First-principles data

| compound | symmetry | system | theory | remark | isotropic ⁶⁷Zn hyperfine coupling a [MHz] | axial ⁶⁷Zn hyperfine coupling b (A∥ = a + 2b) [MHz] |
|---|---|---|---|---|---|---|
| wurtzite ZnO | P63mc, hexagonal | lead substitutional on zinc (PbZn), charge +1, spin 1/2, about C3v symmetry, nucleus: Zn with 4 O at 1.95 to 2.00 Å, 3.32 Å from the atom with the most spin, mean of 3 alike | PBEsol on HSE06 geometries | the isotropic part lacks core polarization | -2.12 | 0.31 |